Task: estimate the r2SCAN on r2SCAN+rVV10 geometries result for a surface Hf atom (bonded to 5 O, and to F of the adsorbate; 1.4 Å below the adsorbate-free surface's top heavy atom) beside intact adsorbed CHF3 on HfO$_{2}$(001) (monoclinic, clean surface) (surface coverage 0.95 nm⁻²) (remark: the surface is metastable, as it has a lower form; a bond of the surface opens).
Answer: Bader charge of Hf (ground state) 2.60 e and Bader charge of Hf (with the core hole, counting its charge) 2.76 e

Q: What does DFT-r2SCAN give for a Hf atom (bonded to 7 O at 1.93 to 2.35 Å; bonded to the added O; 5.3 Å into the monoclinic HfO2(010) from the electrode's outer plane) at interstitial O (4.1 Å into the monoclinic HfO2(010) from the electrode's outer plane) in a stack of m-HfO$_{2}$(010) with TiN(001) top and bottom electrodes (remark: one small model of the interface; the stack has a lower, rebuilt form; includes a wider rearrangement of the stack; atoms move off their sites)?
A: The Bader charge of Hf (ground state) is 2.69 e.